DFT results

Task: estimate the LDA result for Zr6AlGaN2 (Amm2) (remark: doubtful: it includes the strain energy of another functional's geometry).
Answer: ΔH<sub>mix</sub> relative to Zr<sub>3</sub>AlN (Cmcm) and Zr<sub>3</sub>GaN (Cmcm) 0.273 meV per atom